Simulation summary

Mg-Hf co-doped wurtzite AlN with 8.33% Mg and 8.33% Hf on the cation sites, fully relaxed, single Al40Mg4Hf4N48 SQS; r2SCAN+rVV10 (remark: this method missed its lab check); optical dielectric constant normal to the c-axis: 4.49; high-frequency dielectric constant parallel to the c axis: 4.74
La-doped wurtzite GaN with La on 16.7% of cation sites, (0001) film, ε_xx = ε_yy = +1%, single SQS cell (Ga40La8N48); r2SCAN+rVV10 (remark: this method missed its lab check); optical dielectric constant normal to the c-axis: 6.28; high-frequency dielectric constant parallel to the c axis: 6.29
wurtzite AlN with Ca on 12.5% of the cation sites and Zr on 12.5% of the cation sites, stress-free, one quasi-random Al36Ca6Zr6N48 cell; HSE06 hybrid DFT (remark: the same calculation in r2SCAN+rVV10 missed its lab check); optical dielectric constant normal to the c-axis: 4.69; high-frequency dielectric constant parallel to the c axis: 4.87
hexagonal wurtzite Al0.67Sc0.33N with a cation-site Ca fraction of 8.33% and an anion-site O fraction of 8.33%, fully relaxed, single Al28Sc16Ca4N44O4 SQS; r2SCAN meta-GGA (remark: the same calculation in r2SCAN+rVV10 missed its lab check); optical dielectric constant normal to the c-axis: 4.92; high-frequency dielectric constant parallel to the c axis: 5.06
wurtzite GaN with In on 25% of the cation sites, stress-free, one quasi-random Ga36In12N48 cell; DFT (PBEsol) (remark: the same calculation in r2SCAN+rVV10 missed its lab check); optical dielectric constant normal to the c-axis: 6.56; high-frequency dielectric constant parallel to the c axis: 6.77
Zn-Zr co-doped wurtzite AlN with 16.7% Zn and 16.7% Zr on the cation sites, fully relaxed, single Al32Zn8Zr8N48 SQS; DFT-LDA (remark: the same calculation in r2SCAN+rVV10 missed its lab check); optical dielectric constant normal to the c-axis: 5.68; high-frequency dielectric constant parallel to the c axis: 5.90
wurtzite ZnO with uncompensated vacancies on 4.17% of the O sites, stress-free, Zn48O46 cell; DFT (PBEsol) (remark: the same calculation in r2SCAN+rVV10 missed its lab check); optical dielectric constant normal to the c-axis: 5.09; high-frequency dielectric constant parallel to the c axis: 5.19
wurtzite-structure Al0.75Sc0.25N with 6.25% cation-site occupancy by silicon and 2.08% charge-compensating metal-site vacancies, (0001) film, ε_xx = ε_yy = -3%, single SQS cell (Al32Sc12Si3N48); DFT-LDA (remark: the same calculation in r2SCAN+rVV10 missed its lab check); optical dielectric constant normal to the c-axis: 5.15; high-frequency dielectric constant parallel to the c axis: 5.42
Ca-Ti co-doped wurtzite AlN with 12.5% Ca and 12.5% Ti on the cation sites, fully relaxed, single Al36Ca6Ti6N48 SQS; r2SCAN meta-GGA (remark: the same calculation in r2SCAN+rVV10 missed its lab check); optical dielectric constant normal to the c-axis: 4.92; high-frequency dielectric constant parallel to the c axis: 5.17
B-doped wurtzite GaN with B on 20.8% of cation sites, fully relaxed, single Ga38B10N48 SQS; r2SCAN meta-GGA (remark: the same calculation in r2SCAN+rVV10 missed its lab check); optical dielectric constant normal to the c-axis: 5.32; high-frequency dielectric constant parallel to the c axis: 5.56
La-doped wurtzite AlN with La on 8.33% of cation sites, (0001) film, ε_xx = ε_yy = -3%, single SQS cell (Al44La4N48); DFT (PBEsol) (remark: the same calculation in r2SCAN+rVV10 missed its lab check); optical dielectric constant normal to the c-axis: 5.08; high-frequency dielectric constant parallel to the c axis: 5.34
wurtzite AlN with Zn on 16.7% of the cation sites and Ti on 16.7% of the cation sites, (0001) film at 0% biaxial strain, one quasi-random Al32Zn8Ti8N48 cell; r2SCAN meta-GGA (remark: the same calculation in r2SCAN+rVV10 missed its lab check); optical dielectric constant normal to the c-axis: 5.26; high-frequency dielectric constant parallel to the c axis: 5.56